Relaxed structures from a DFT study of Zr on Al's site in InAl3As4 (P-43m)

They can include metastable forms and reference structures, such as a clean host or a free molecule. Learned potentials proposed many of the starting structures, and made any amorphous part.

A periodic cell (Al17As24In6Zr, charge +1), relaxed in r2SCAN with forces of up to 0.12 eV/Å left:
48
Lattice="-5.7807 -5.7807 5.7807 -5.7807 5.7807 5.7807 -5.7807 0 -11.5614" pbc="T T T"
As -7.388 1.426 -7.217
Al -8.623 -2.874 -5.811
In -5.734 -0.025 -5.765
Al -8.725 2.905 -5.745
As -9.966 -4.347 -4.335
As -7.271 -1.502 -4.275
As -10.072 1.498 -4.258
Zr -11.569 -2.876 -2.884
Al -2.892 -0.012 -2.89
Al -8.608 0.052 -2.906
Al -11.564 2.897 -2.89
As -7.267 -4.282 -1.503
As -4.272 -1.511 -1.506
As -13.057 1.503 -1.52
As -7.253 1.527 -1.502
As -10.042 4.266 -1.517
As -9.938 -1.433 -1.438
Al -8.609 -2.91 0.041
In -11.572 0.027 0.021
In -5.78 -0.015 -0.01
In -0.045 -0.023 -0.02
Al -8.661 2.889 -0.004
As -10.039 -4.276 1.502
As -13.049 -1.528 1.488
As -7.272 -1.491 1.525
As -1.518 -1.511 1.514
As -10.043 1.512 1.504
As -4.298 1.498 1.505
As -7.29 4.275 1.504
Al -11.543 -2.892 2.878
Al -5.803 -2.894 2.902
Al -14.396 -0.04 2.908
Al -8.672 0.001 2.89
Al -2.949 -0.043 2.873
Al -11.549 2.887 2.893
Al -5.799 2.888 2.888
As -7.307 -4.276 4.279
As -10.069 -1.494 4.254
As -4.297 -1.532 4.292
As -7.301 1.51 4.277
As -4.292 4.276 4.274
Al -8.736 -2.911 5.743
In -11.561 -0.015 5.784
In -5.77 0.025 5.755
Al -8.682 2.889 5.785
As -7.406 -1.43 7.216
As -10.092 1.526 7.282
Al -8.737 0.052 8.687

A periodic cell (Al17As24In6Zr, charge -1, atomic moments summing to 1.2 μB), relaxed in r2SCAN with forces of up to 0.16 eV/Å left:
48
Lattice="-5.7807 -5.7807 5.7807 -5.7807 5.7807 5.7807 -5.7807 0 -11.5614" pbc="T T T"
As -7.292 -1.491 -10.041
As -10.088 -1.558 -7.247
As -7.449 1.397 -7.182
Al -8.611 -2.912 -5.791
In -5.772 -0.006 -5.791
Al -8.739 2.867 -5.743
As -9.933 -4.337 -4.33
As -7.256 -1.508 -4.267
As -10.094 1.49 -4.233
Zr -11.617 -2.883 -2.888
Al -8.616 0.031 -2.882
Al -2.884 -0.005 -2.888
Al -11.576 2.891 -2.88
As -7.26 -4.295 -1.49
As -4.27 -1.507 -1.503
As -13.051 1.486 -1.522
As -7.244 1.539 -1.513
As -10.04 4.281 -1.526
As -9.91 -1.451 -1.45
Al -8.609 -2.88 0.026
In -17.309 0.002 0.017
In -11.508 -0.011 -0.023
In -5.784 -0.006 -0.004
Al -8.665 2.899 -0.015
As -10.027 -4.284 1.487
As -13.048 -1.53 1.455
As -7.273 -1.487 1.54
As -10.05 1.533 1.508
As -4.287 1.49 1.501
As -7.283 4.279 1.495
Al -11.55 -2.89 2.838
Al -5.826 -2.892 2.933
Al -2.955 -0.057 2.921
Al -14.39 -0.031 2.862
Al -8.672 0.024 2.888
Al -11.556 2.886 2.904
Al -5.784 2.891 2.878
As -10.082 -1.502 4.219
As -7.313 -4.292 4.306
As -7.288 1.528 4.27
As -4.288 4.265 4.265
Al -8.736 -2.881 5.739
In -11.533 -0.009 5.783
In -5.798 -0.002 5.783
Al -8.664 2.903 5.794
As -7.463 -1.402 7.188
As -10.105 1.562 7.294
Al -8.734 0.052 8.662

A periodic cell (Al17As24In6Zr, charge -3), relaxed in r2SCAN with forces of up to 0.13 eV/Å left:
48
Lattice="-5.7807 -5.7807 5.7807 -5.7807 5.7807 5.7807 -5.7807 0 -11.5614" pbc="T T T"
Al -8.668 0.061 -8.616
As -7.246 1.597 -7.326
As -10.063 -1.464 -7.239
In -5.869 0.014 -5.813
Al -8.673 2.864 -5.784
In -11.545 5.764 -5.782
Al -8.703 -2.866 -5.725
As -10.065 -4.284 -4.277
As -10.131 1.541 -4.325
As -13.029 -1.58 -4.179
As -7.293 -1.508 -4.232
As -4.31 1.433 -4.222
Al -8.693 0.072 -2.974
Al -11.573 2.929 -2.885
Al -2.9 -0.013 -2.846
Zr -11.008 -2.476 -2.442
As -13.166 1.64 -1.555
As -7.247 -4.313 -1.506
As -4.314 -1.488 -1.469
As -7.282 1.588 -1.538
As -10.065 4.29 -1.479
As -9.486 -1.016 -0.978
In -12.124 -0.531 -0.582
Al -8.686 -3.051 0.024
In -5.899 -0.007 0.012
Al -8.767 2.82 0.049
As -10.273 1.376 1.354
As -1.537 -1.473 1.514
As -4.308 1.495 1.487
As -7.322 4.26 1.505
As -7.306 -1.572 1.571
As -13.135 -1.546 1.594
Al -8.743 0.082 2.788
Al -11.528 -2.856 2.904
Al -5.76 -2.865 2.939
Al -14.476 0.02 2.903
Al -11.511 2.85 2.862
Al -5.781 2.905 2.884
As -9.992 -1.487 4.248
As -7.318 1.526 4.245
As -7.284 -4.272 4.301
Al -8.653 -2.851 5.82
In -11.558 -0.054 5.769
In -5.898 -0.033 5.813
Al -8.695 2.901 5.777
As -10.098 1.521 7.268
Al -8.651 0.029 8.597
As -10.028 -1.488 10.018

A periodic cell (Al17As24In6Zr, charge -3, atomic moments summing to 1.1 μB), relaxed in r2SCAN with forces of up to 0.15 eV/Å left:
48
Lattice="-5.7807 -5.7807 5.7807 -5.7807 5.7807 5.7807 -5.7807 0 -11.5614" pbc="T T T"
As -7.297 -1.474 -10.027
Al -8.732 -0.027 -8.601
As -10.096 -1.511 -7.196
As -7.408 1.467 -7.223
In -5.825 -0.01 -5.802
In -11.55 -5.744 -5.736
Al -8.629 -2.848 -5.73
Al -8.705 2.884 -5.719
As -9.933 -4.303 -4.284
As -7.242 -1.489 -4.206
As -10.1 1.481 -4.228
Al -2.891 0.019 -2.886
Al -14.446 0.068 -2.854
Al -8.591 0.066 -2.85
Al -11.545 2.924 -2.865
Zr -11.471 -2.727 -2.736
As -7.227 -4.262 -1.486
As -15.844 -1.475 -1.479
As -4.276 -1.476 -1.49
As -13.07 1.637 -1.499
As -7.229 1.606 -1.49
As -10.025 4.305 -1.489
As -9.691 -1.3 -1.271
In -12.21 -0.737 -0.753
In -5.823 0.01 0.009
Al -8.555 -2.875 0.064
Al -8.745 2.85 0.069
As -10.231 1.375 1.337
As -10.034 -4.275 1.478
As -4.295 1.508 1.517
As -7.294 4.285 1.508
As -13.071 -1.538 1.59
As -7.257 -1.468 1.609
Al -8.739 0.136 2.818
Al -11.467 2.844 2.849
Al -11.504 -2.856 2.875
Al -14.397 -0.002 2.914
Al -5.782 2.928 2.908
Al -5.78 -2.869 2.953
As -10.025 -1.455 4.226
As -7.305 -4.262 4.305
As -7.308 1.563 4.267
Al -8.73 -2.85 5.761
In -11.543 -0.006 5.781
In -5.875 0.007 5.821
Al -8.68 2.925 5.804
As -7.435 -1.458 7.26
As -10.093 1.551 7.304

A periodic cell (Al17As24In6Zr, charge -2, atomic moments summing to 0.6 μB), relaxed in r2SCAN with forces of up to 0.14 eV/Å left:
48
Lattice="-5.7807 -5.7807 5.7807 -5.7807 5.7807 5.7807 -5.7807 0 -11.5614" pbc="T T T"
As -7.29 -1.469 -10.04
As -10.093 -1.511 -7.213
As -7.44 1.408 -7.167
In -5.761 -0.01 -5.782
In -11.539 -5.733 -5.733
Al -8.63 -2.839 -5.732
Al -8.7 2.905 -5.701
As -9.96 -4.266 -4.261
As -7.239 -1.467 -4.234
As -10.101 1.498 -4.219
Al -2.884 0.01 -2.877
Al -8.568 0.085 -2.859
Al -11.559 2.935 -2.86
Al -14.458 0.075 -2.84
Zr -11.619 -2.719 -2.717
As -7.215 -4.269 -1.474
As -15.845 -1.473 -1.466
As -4.273 -1.496 -1.505
As -13.084 1.636 -1.501
As -7.22 1.59 -1.475
As -10.02 4.31 -1.505
As -9.704 -1.406 -1.378
In -12.162 -0.687 -0.7
In -5.799 -0.006 0.001
Al -8.525 -2.876 0.079
Al -8.733 2.852 0.056
As -10.217 1.371 1.333
As -10.018 -4.259 1.497
As -4.295 1.509 1.518
As -7.3 4.278 1.516
As -13.075 -1.53 1.597
As -7.246 -1.457 1.603
Al -8.739 0.11 2.826
Al -11.485 2.841 2.836
Al -11.514 -2.858 2.886
Al -5.788 -2.873 2.948
Al -14.39 0.025 2.913
Al -2.95 -0.04 2.931
Al -5.788 2.924 2.918
As -10.035 -1.468 4.241
As -7.296 -4.272 4.305
As -7.322 1.551 4.278
Al -8.727 -2.874 5.748
In -11.542 -0.021 5.792
In -5.826 0.035 5.789
Al -8.688 2.922 5.809
As -7.46 -1.397 7.197
As -10.099 1.545 7.309

A periodic cell (Al17As24In6Zr, charge -2, atomic moments summing to 1.4 μB), relaxed in r2SCAN with forces of up to 0.12 eV/Å left:
48
Lattice="-5.7807 -5.7807 5.7807 -5.7807 5.7807 5.7807 -5.7807 0 -11.5614" pbc="T T T"
As -7.298 -1.485 -10.027
As -10.077 -1.559 -7.226
As -7.45 1.427 -7.221
Al -8.592 -2.932 -5.796
In -5.792 0.025 -5.819
Al -8.759 2.845 -5.765
In -11.55 -5.752 -5.744
As -9.902 -4.344 -4.331
As -7.247 -1.507 -4.281
As -10.091 1.469 -4.238
Zr -11.564 -2.868 -2.882
Al -8.597 0.037 -2.883
Al -2.891 -0.008 -2.89
Al -11.567 2.878 -2.89
As -7.255 -4.294 -1.492
As -4.272 -1.505 -1.5
As -13.041 1.471 -1.539
As -7.239 1.556 -1.512
As -10.046 4.291 -1.535
As -9.862 -1.439 -1.432
Al -8.59 -2.881 0.036
In -11.514 -0.027 -0.03
In -5.802 -0.016 -0.006
Al -8.675 2.911 -0.022
As -13.052 -1.555 1.44
As -10.024 -4.283 1.479
As -10.054 1.531 1.497
As -4.308 1.491 1.495
As -7.29 4.279 1.498
As -7.263 -1.488 1.565
Al -11.542 -2.885 2.832
Al -5.808 -2.888 2.947
Al -14.372 -0.038 2.859
Al -8.671 0.032 2.889
Al -2.975 -0.04 2.925
Al -11.555 2.891 2.898
Al -5.792 2.892 2.885
As -10.08 -1.491 4.212
As -7.323 -4.283 4.303
As -7.289 1.528 4.283
As -4.316 4.274 4.28
Al -8.753 -2.877 5.745
In -11.535 -0.018 5.783
In -5.83 -0.031 5.808
Al -8.664 2.912 5.802
As -7.479 -1.441 7.216
As -10.105 1.56 7.289
Al -8.75 0.038 8.66

A periodic cell (Al17As24In6Zr, atomic moments summing to 0.6 μB), relaxed in r2SCAN with forces of up to 0.14 eV/Å left:
48
Lattice="-5.7807 -5.7807 5.7807 -5.7807 5.7807 5.7807 -5.7807 0 -11.5614" pbc="T T T"
As -7.431 1.409 -7.216
Al -8.621 -2.899 -5.801
In -5.756 -0.003 -5.795
Al -8.729 2.88 -5.754
As -9.924 -4.364 -4.335
As -7.26 -1.497 -4.285
As -10.079 1.496 -4.251
Zr -11.568 -2.879 -2.881
Al -2.892 -0.009 -2.891
Al -8.593 0.058 -2.899
Al -11.565 2.895 -2.89
As -7.263 -4.288 -1.507
As -4.275 -1.51 -1.508
As -13.052 1.5 -1.526
As -7.235 1.546 -1.51
As -10.038 4.273 -1.522
As -9.89 -1.42 -1.448
Al -8.605 -2.89 0.028
In -11.547 0 -0.017
In -5.785 -0.009 -0.008
In -0.024 0 0.011
Al -8.662 2.894 -0.01
As -10.028 -4.281 1.485
As -13.032 -1.544 1.464
As -7.272 -1.488 1.534
As -1.524 -1.504 1.52
As -10.049 1.511 1.494
As -4.301 1.492 1.509
As -7.286 4.274 1.505
Al -11.527 -2.889 2.857
Al -5.821 -2.892 2.922
Al -14.379 -0.053 2.877
Al -2.968 -0.056 2.905
Al -8.672 0.014 2.89
Al -11.553 2.887 2.885
Al -5.795 2.886 2.896
As -10.069 -1.492 4.245
As -7.318 -4.282 4.296
As -4.314 -1.549 4.313
As -7.296 1.51 4.289
As -4.304 4.281 4.284
Al -8.738 -2.891 5.756
In -11.556 -0.01 5.783
In -5.795 -0.003 5.792
Al -8.682 2.894 5.791
As -7.451 -1.418 7.227
As -10.109 1.545 7.29
Al -8.75 0.058 8.678

A periodic cell (Al17As24In6Zr, charge -2, atomic moments summing to 0.6 μB), relaxed in r2SCAN:
48
Lattice="-5.7807 -5.7807 5.7807 -5.7807 5.7807 5.7807 -5.7807 0 -11.5614" pbc="T T T"
As -7.479 1.424 -7.273
Al -8.55 -2.918 -5.858
In -5.751 0.036 -5.914
Al -8.797 2.934 -5.869
In -12.112 -5.095 -5.164
As -9.694 -4.373 -4.372
As -7.2 -1.489 -4.358
As -10.041 1.478 -4.314
Zr -11.671 -3.02 -3.144
Al -2.881 -0.068 -3.02
Al -8.609 -0.017 -2.955
Al -11.546 2.853 -2.966
As -9.941 -1.554 -1.6
As -4.251 -1.534 -1.572
As -13.019 1.471 -1.591
As -7.232 1.507 -1.6
As -10.015 4.258 -1.601
Al -8.588 -2.89 -0.072
In -11.512 -0.076 -0.12
In -5.76 -0.005 -0.066
Al -8.641 2.864 -0.084
As -10.001 -4.296 1.388
As -12.995 -1.607 1.393
As -10.033 1.466 1.415
As -7.244 4.213 1.427
As -7.259 -1.494 1.462
As -4.285 1.463 1.482
Al -11.484 -2.914 2.8
Al -14.287 -0.092 2.821
Al -8.668 -0.025 2.847
Al -11.523 2.864 2.811
Al -5.823 -2.912 2.852
Al -2.971 -0.118 2.888
Al -5.701 2.933 2.913
As -7.328 -4.336 4.1
As -10.008 -1.571 4.231
As -12.98 1.467 4.231
As -7.274 1.502 4.197
As -4.343 -1.596 4.31
As -4.512 4.438 4.449
In -11.49 -0.049 5.733
Al -8.663 2.84 5.736
Al -8.577 -3.002 5.776
In -5.818 0 5.766
As -7.519 -1.329 7.207
As -10.094 1.523 7.268
As -7.323 4.196 7.263
Al -8.847 0.009 8.761

A periodic cell (Al17As24In6Zr, charge -2, atomic moments summing to 0.6 μB), relaxed in r2SCAN with forces of up to 0.16 eV/Å left:
48
Lattice="-5.7807 -5.7807 5.7807 -5.7807 5.7807 5.7807 -5.7807 0 -11.5614" pbc="T T T"
As -10.085 -1.565 -7.241
As -7.392 1.208 -7.223
Al -8.285 3.138 -6.018
Al -8.627 -2.913 -5.759
In -5.718 -0.1 -5.747
In -11.489 0.053 -5.741
As -9.912 1.623 -4.384
As -13.028 4.233 -4.312
As -10.014 -4.246 -4.23
As -7.243 -1.54 -4.236
Al -8.559 0.121 -2.958
Al -2.871 -0.005 -2.903
Al -11.485 2.848 -2.935
Zr -11.668 -2.737 -2.573
As -13.056 1.571 -1.555
As -7.225 -4.269 -1.481
As -4.259 -1.522 -1.541
As -9.672 -1.408 -1.453
As -7.204 1.55 -1.486
As -10.008 4.244 -1.512
In -11.967 -0.557 -0.486
In -17.268 0.007 0.036
In -5.761 -0.028 -0.01
Al -8.709 2.814 0.042
Al -8.527 -2.871 0.065
As -10.201 1.331 1.317
As -10.02 -4.261 1.483
As -4.248 1.482 1.507
As -7.279 4.251 1.493
As -7.238 -1.47 1.588
As -13.03 -1.488 1.707
Al -8.712 0.087 2.819
Al -11.478 2.8 2.824
Al -11.482 -2.866 2.93
Al -5.791 -2.906 2.928
Al -2.936 -0.145 2.86
Al -14.436 0.037 2.936
Al -5.754 2.897 2.894
As -7.276 -4.31 4.299
As -9.978 -1.485 4.265
As -7.26 1.494 4.254
Al -8.645 2.883 5.74
Al -8.645 -2.88 5.776
In -11.536 -0.036 5.77
As -7.363 -1.397 7.225
As -10.099 1.565 7.244
Al -8.694 0.096 8.619
As -10.026 -1.456 10.007

A periodic cell (Al35As48In12Zr, charge +1), relaxed in r2SCAN:
96
Lattice="5.7807 11.5614 5.7807 5.7807 5.7807 -11.5614 -5.7807 11.5614 -5.7807" pbc="T T T"
As 4.255 13.065 -13.068
As 1.505 15.834 -13.063
Al 2.893 14.452 -11.552
In 0.023 17.323 -11.526
Al 2.941 20.215 -11.517
As 4.189 10.113 -10.112
As 1.49 13.082 -10.061
As -1.517 15.835 -10.055
As 4.283 15.838 -10.061
As 1.515 18.852 -10.043
As 4.297 21.626 -10.044
As 7.292 24.631 -10.046
Zr 5.783 8.655 -8.661
Al 2.839 11.596 -8.65
Al 0.002 14.466 -8.674
Al 5.782 14.457 -8.671
Al 2.899 17.331 -8.666
Al 0.002 20.231 -8.663
Al 5.783 20.224 -8.671
Al 2.89 23.109 -8.664
Al 5.781 26.007 -8.668
As 1.488 10.058 -7.28
As -1.494 13.071 -7.31
As 4.264 13.079 -7.297
As 1.504 15.84 -7.287
As 7.282 15.836 -7.282
As 4.268 18.853 -7.294
As 1.501 21.615 -7.281
As 7.265 21.623 -7.294
As 4.265 24.635 -7.294
As 4.159 7.218 -7.222
As 7.379 10.123 -7.223
Al -2.888 8.665 -5.773
In -0.002 11.58 -5.775
In 5.749 11.599 -5.755
Al 8.667 14.449 -5.784
Al -2.839 14.475 -5.819
Al 2.884 14.456 -5.778
In 5.766 17.342 -5.789
In 0.013 17.359 -5.786
Al 2.891 20.231 -5.781
Al 8.62 20.213 -5.816
In 5.768 23.129 -5.782
Al 2.835 8.69 -5.732
As 1.484 7.276 -4.253
As -1.479 10.039 -4.283
As 4.276 10.052 -4.272
As -4.17 13 -4.335
As 1.516 13.066 -4.27
As 7.296 13.066 -4.266
As -1.484 15.842 -4.282
As 4.275 15.832 -4.279
As 10.055 15.832 -4.276
As 1.519 18.849 -4.27
As 7.273 18.843 -4.274
As 4.275 21.617 -4.278
Al 2.891 5.782 -2.888
Al -0.001 8.665 -2.874
Al -2.835 11.512 -2.866
Al 2.884 11.55 -2.882
Al 5.764 14.438 -2.892
Al 0.014 14.45 -2.889
Al 2.89 17.33 -2.89
Al 8.611 17.286 -2.909
Al -2.834 17.379 -2.91
Al 0.018 20.24 -2.897
Al 5.769 20.23 -2.889
Al 2.893 23.121 -2.896
As 1.503 4.273 -1.506
As 4.27 7.29 -1.509
As 1.504 10.048 -1.497
As -1.495 13.069 -1.506
As 4.261 13.063 -1.512
As 1.506 15.834 -1.501
As 7.252 15.814 -1.494
As -1.485 18.872 -1.505
As 4.261 18.852 -1.514
As 1.519 21.619 -1.504
In 0.028 5.818 -0.023
Al 2.901 8.676 0.004
In 0.013 11.563 0.006
In 5.778 11.569 -0.004
Al 2.89 14.447 0.002
Al 8.664 14.444 0
In 0.01 17.348 -0.001
In 5.765 17.35 -0.002
As 1.516 7.295 1.514
As 4.287 10.058 1.506
As 1.512 13.067 1.512
As 7.286 13.067 1.51
As 4.276 15.832 1.503
Al 2.887 11.547 2.886
Al 5.78 14.45 2.885
Al 2.887 17.326 2.886
As 4.262 13.074 4.263
In 5.751 11.541 5.748

A periodic cell (Al35As48In12Zr, charge -1, atomic moments summing to 1.1 μB), relaxed in r2SCAN:
96
Lattice="5.7807 11.5614 5.7807 5.7807 5.7807 -11.5614 -5.7807 11.5614 -5.7807" pbc="T T T"
Al -0.009 14.466 -14.448
As 4.24 13.081 -13.073
As 1.494 15.855 -13.068
As 4.27 18.847 -13.069
In 5.746 11.567 -11.566
Al 2.869 14.462 -11.567
In -0.045 17.344 -11.56
In 5.772 23.137 -11.56
Al 2.922 20.246 -11.533
As 4.116 10.14 -10.141
As 1.468 13.109 -10.065
As 7.287 13.055 -10.051
As 4.274 15.833 -10.063
As 1.502 18.848 -10.064
As 7.28 24.64 -10.051
As -1.537 15.834 -10.037
As 7.287 18.84 -10.043
As 4.29 21.627 -10.037
Zr 5.753 8.687 -8.667
Al 2.825 11.594 -8.686
Al 5.773 14.438 -8.673
Al -0.018 14.467 -8.681
Al 2.88 17.334 -8.682
Al 8.674 17.329 -8.662
Al 5.771 20.228 -8.676
Al 2.883 23.124 -8.668
Al 8.655 23.118 -8.672
As 1.492 10.055 -7.281
As -1.485 13.066 -7.319
As 4.258 13.059 -7.296
As 1.501 15.833 -7.293
As 7.273 15.83 -7.284
As 4.261 18.843 -7.3
As 10.04 18.847 -7.279
As 1.492 21.617 -7.289
As 7.247 21.62 -7.313
As 4.257 24.644 -7.288
As 4.12 7.206 -7.215
As 7.413 10.136 -7.214
In -0.014 5.79 -5.769
Al -2.891 8.669 -5.78
In -5.756 11.562 -5.777
In -0.009 11.563 -5.784
In 5.798 11.565 -5.778
Al -2.858 14.426 -5.805
Al 2.884 14.439 -5.787
Al 8.672 14.46 -5.77
In 0.001 17.342 -5.789
In 5.768 17.34 -5.781
Al 2.888 20.23 -5.789
Al 8.614 20.24 -5.812
In 5.773 23.135 -5.788
Al 2.832 8.642 -5.743
As -1.481 10.029 -4.283
As 4.265 10.049 -4.291
As -4.159 12.998 -4.331
As 1.504 13.062 -4.271
As 7.282 13.086 -4.256
As -1.5 15.84 -4.285
As 4.262 15.827 -4.281
As 10.046 15.85 -4.272
As 1.512 18.843 -4.283
As 7.273 18.836 -4.273
As 4.276 21.615 -4.289
As 1.469 7.275 -4.224
Al -0.01 2.886 -2.876
Al 2.867 5.766 -2.871
Al -0.02 8.656 -2.872
Al 5.771 8.666 -2.902
Al -2.857 11.525 -2.91
Al 2.877 11.534 -2.895
Al -0.005 14.448 -2.891
Al 5.749 14.433 -2.882
Al 2.884 17.33 -2.891
Al 8.611 17.29 -2.865
Al -2.84 17.371 -2.875
Al 0.026 20.244 -2.901
Al 5.776 20.229 -2.891
Al 2.898 23.117 -2.896
As 1.493 4.266 -1.485
As 4.265 7.287 -1.512
As 1.493 10.043 -1.498
As 4.239 13.054 -1.511
As 1.494 15.837 -1.497
As 7.225 15.8 -1.488
As 4.261 18.847 -1.514
As -1.48 18.897 -1.509
As 1.52 21.612 -1.522
Al 2.882 8.66 0.005
In -0.002 11.566 -0.001
In 5.771 11.567 -0.003
Al 2.879 14.447 0.008
Al 8.651 14.45 0.011
As 4.277 10.05 1.501
As 7.275 13.061 1.516
As 4.265 15.832 1.511

A periodic cell (Al35As48In12Zr, atomic moments summing to 0.6 μB), relaxed in r2SCAN:
96
Lattice="5.7807 11.5614 5.7807 5.7807 5.7807 -11.5614 -5.7807 11.5614 -5.7807" pbc="T T T"
Al 0 14.454 -14.446
As 4.254 13.062 -13.058
As 1.501 15.847 -13.063
In 5.78 5.79 -11.557
In -0.008 11.572 -11.564
In 5.778 11.567 -11.554
Al 2.883 14.457 -11.557
In -0.01 17.355 -11.56
Al 2.947 20.234 -11.521
As 4.139 10.12 -10.121
As 1.479 13.1 -10.062
As -1.518 15.847 -10.059
As 4.285 15.835 -10.064
As 1.514 18.852 -10.057
As 4.307 21.626 -10.036
As 7.293 24.634 -10.045
Zr 5.782 8.668 -8.664
Al -2.879 11.561 -8.672
Al 2.828 11.592 -8.672
Al 5.783 14.447 -8.672
Al -0.001 14.478 -8.685
Al 2.894 17.332 -8.679
Al 0.001 20.23 -8.675
Al 5.784 20.225 -8.672
Al 2.892 23.114 -8.668
Al 8.666 23.11 -8.669
As 1.487 10.058 -7.276
As -1.478 13.076 -7.322
As 4.264 13.064 -7.302
As 1.509 15.84 -7.29
As 7.282 15.832 -7.282
As 4.267 18.848 -7.301
As 10.044 18.855 -7.283
As 1.501 21.617 -7.285
As 7.255 21.621 -7.302
As 4.261 24.639 -7.291
As 4.118 7.217 -7.228
As 7.426 10.128 -7.214
Al -2.884 8.668 -5.772
In -0.005 11.574 -5.776
In 5.778 11.567 -5.785
Al -2.837 14.448 -5.813
Al 2.889 14.445 -5.785
Al 8.678 14.454 -5.778
In 5.767 17.339 -5.788
In 0.016 17.356 -5.786
Al 2.895 20.231 -5.786
Al 8.614 20.231 -5.811
Al 2.829 8.659 -5.736
As -1.466 10.025 -4.277
As 4.276 10.047 -4.289
As -4.129 12.995 -4.33
As 1.515 13.064 -4.27
As 7.291 13.066 -4.272
As -1.481 15.844 -4.285
As 4.271 15.827 -4.282
As 10.057 15.842 -4.27
As 7.27 18.837 -4.275
As 1.523 18.852 -4.272
As 4.278 21.617 -4.282
As 1.475 7.268 -4.233
Al -0.002 2.887 -2.883
Al 2.882 5.772 -2.877
Al -0.004 8.65 -2.864
Al -2.833 11.511 -2.886
Al 2.885 11.538 -2.893
Al 0.011 14.45 -2.889
Al 5.758 14.426 -2.894
Al 2.892 17.329 -2.89
Al 8.605 17.284 -2.884
Al -2.822 17.377 -2.885
Al 5.775 20.229 -2.889
Al 0.034 20.253 -2.892
As 1.501 4.267 -1.489
As 4.273 7.288 -1.512
As 1.507 10.041 -1.497
As -1.493 13.066 -1.503
As 4.252 13.056 -1.514
As 1.506 15.836 -1.497
As 7.235 15.797 -1.493
As 4.263 18.849 -1.512
As -1.467 18.891 -1.507
As 1.522 21.632 -1.495
Al 2.898 8.665 0.007
In 0.017 11.563 0.004
In 5.779 11.569 -0.004
Al 2.889 14.445 0.005
Al 8.66 14.448 0.005
In 5.767 17.346 0.004
In 0.007 17.353 0.002
As 1.518 7.279 1.517
As 4.289 10.054 1.505
As 1.518 13.062 1.519
As 7.286 13.064 1.516
As 4.274 15.831 1.508
Al 2.898 11.546 2.897

A periodic cell (Al17As24In6Zr, charge +1), relaxed in HSE06 with forces of up to 0.17 eV/Å left:
48
Lattice="-5.7807 -5.7807 5.7807 -5.7807 5.7807 5.7807 -5.7807 0 -11.5614" pbc="T T T"
As -7.375 1.443 -7.235
Al -8.63 -2.875 -5.808
In -5.742 -0.022 -5.766
Al -8.716 2.905 -5.748
As -9.98 -4.329 -4.317
As -7.274 -1.508 -4.271
As -10.072 1.503 -4.263
Zr -11.569 -2.873 -2.882
Al -8.615 0.05 -2.912
Al -2.891 -0.011 -2.892
Al -11.564 2.896 -2.891
As -7.272 -4.278 -1.51
As -4.271 -1.508 -1.503
As -9.947 -1.449 -1.456
As -13.057 1.507 -1.518
As -7.258 1.523 -1.504
As -10.047 4.267 -1.514
Al -8.616 -2.912 0.037
In -11.571 0.019 0.013
In -5.78 -0.011 -0.005
In -0.038 -0.019 -0.018
Al -8.663 2.888 -0.004
As -10.042 -4.277 1.504
As -13.049 -1.526 1.493
As -7.277 -1.494 1.524
As -1.515 -1.511 1.512
As -10.048 1.509 1.502
As -4.291 1.502 1.509
As -7.289 4.275 1.5
Al -11.545 -2.894 2.88
Al -5.802 -2.893 2.9
Al -14.406 -0.036 2.908
Al -8.672 0.004 2.89
Al -2.942 -0.04 2.873
Al -11.546 2.888 2.894
Al -5.8 2.888 2.885
As -7.305 -4.276 4.277
As -10.067 -1.497 4.254
As -4.296 -1.531 4.289
As -7.298 1.511 4.279
As -4.289 4.269 4.272
Al -8.729 -2.911 5.746
In -11.561 -0.01 5.781
In -5.772 0.018 5.762
Al -8.682 2.888 5.788
As -7.394 -1.447 7.235
As -10.087 1.523 7.287
Al -8.729 0.048 8.691

A periodic cell (Al17As24In6Zr, charge -1, net moment 2 μB), relaxed in HSE06 with forces of up to 0.11 eV/Å left:
48
Lattice="-5.7807 -5.7807 5.7807 -5.7807 5.7807 5.7807 -5.7807 0 -11.5614" pbc="T T T"
As -7.288 -1.492 -10.043
As -10.085 -1.552 -7.245
As -7.428 1.413 -7.203
Al -8.622 -2.923 -5.788
In -5.791 -0.016 -5.787
Al -8.726 2.865 -5.757
As -9.944 -4.333 -4.317
As -7.273 -1.522 -4.255
As -10.081 1.494 -4.242
Zr -11.612 -2.875 -2.887
Al -5.776 -2.892 -2.873
Al -8.623 0.031 -2.875
Al -2.891 -0.001 -2.892
Al -11.566 2.891 -2.888
As -7.279 -4.287 -1.505
As -9.918 -1.456 -1.454
As -4.273 -1.502 -1.495
As -13.043 1.496 -1.526
As -7.248 1.549 -1.515
As -10.045 4.283 -1.524
Al -8.616 -2.873 0.026
In -17.309 -0.003 0.013
In -11.52 -0.014 -0.023
In -5.789 0.002 -0.001
Al -8.671 2.903 -0.012
As -10.032 -4.287 1.478
As -13.038 -1.545 1.463
As -7.272 -1.488 1.547
As -10.062 1.53 1.503
As -4.283 1.491 1.506
As -7.282 4.287 1.492
Al -11.536 -2.892 2.845
Al -5.816 -2.892 2.933
Al -14.397 -0.038 2.851
Al -8.673 0.033 2.887
Al -2.946 -0.049 2.924
Al -5.79 2.888 2.871
As -10.069 -1.496 4.227
As -7.306 -4.296 4.299
As -7.286 1.529 4.276
As -4.292 4.257 4.255
Al -8.725 -2.884 5.745
In -11.542 0.002 5.773
In -5.804 -0.003 5.791
Al -8.668 2.902 5.799
As -7.45 -1.421 7.201
As -10.098 1.549 7.3
Al -8.72 0.042 8.664
